compound & symmetry & method & result \\
\hline
Al8FO27Ta6 & P1, triclinic & r2SCAN meta-GGA & effective density of states in the valence band at 300 K 6.3e+20 cm^-3; splitting between the top valence band and the next same-spin band 0.00 eV; magnitude of the VBM offset between spin channels 0.04 eV \\
O8TiV3 & P1, triclinic & r2SCAN+U & effective density of states in the valence band at 300 K 1.5e+20 cm^-3; splitting between the top valence band and the next same-spin band 0.05 eV; magnitude of the VBM offset between spin channels 2.18 eV \\
NpPuBr5 & P21/m & r2SCAN+rVV10 & effective density of states in the valence band at 300 K 2e+20 cm^-3; splitting between the top valence band and the next same-spin band 0.00 eV \\
AuCl6CuRb & P1, triclinic & r2SCAN+rVV10 & effective density of states in the valence band at 300 K 7.8e+20 cm^-3; splitting between the top valence band and the next same-spin band 0.27 eV; magnitude of the VBM offset between spin channels 0.17 eV \\
CaCr(PO4)2 & C2/m & r2SCAN+U & effective density of states in the valence band at 300 K 4.7e+20 cm^-3; splitting between the top valence band and the next same-spin band 0.20 eV; magnitude of the VBM offset between spin channels 0.20 eV \\
Ba4Co2I5S4 & I4/m, tetragonal & r2SCAN+rVV10 & effective density of states in the valence band at 300 K 2.2e+20 cm^-3; splitting between the top valence band and the next same-spin band 0.29 eV; magnitude of the VBM offset between spin channels 0.11 eV \\
Na2MoBr6 & R-3 & r2SCAN+U+rVV10 & effective density of states in the valence band at 300 K 2.5e+20 cm^-3; splitting between the top valence band and the next same-spin band 0.08 eV; magnitude of the VBM offset between spin channels 0.18 eV \\
O6UV2 & P42/mnm, tetragonal & r2SCAN+U & effective density of states in the valence band at 300 K 3.5e+20 cm^-3; splitting between the top valence band and the next same-spin band 0.00 eV; magnitude of the VBM offset between spin channels 1.77 eV \\